Within r²SCAN+rVV10//rev-vdW-DF2, CH3OH* dissociation to CH2OH* + H* on C2H5/Ru(0001) with 5.9 C2H5 species/nm² (cell cross-section 1.02 nm^2) (remark: the same calculation in rev-vdW-DF2 missed its lab check on clean surfaces' barriers; the barrier may be too high, as the path starts above the reactants' lowest state; it binds differently on the clean surface) is found to have a transition-state destabilization relative to the clean surface, both energies referenced to the gas (positive = less stable) of 1.04 eV. the reaction Rh(C2H4)2(acac)* → Rh(CH3C(O)CHC(CH2)O)(C2H4)2* + H* on Rh(111) precovered with 15.9 Zn per nm² (1.57 nm² cell, acac: acetylacetonate) was studied in r²SCAN+rVV10//rev-vdW-DF2 (remark: the same calculation in rev-vdW-DF2 missed its lab check on clean surfaces' barriers; the slab's lower magnetic state isn't used; it binds differently on the clean surface), where its transition-state destabilization relative to the clean surface, both energies referenced to the gas (positive = less stable) equals 3.04 eV.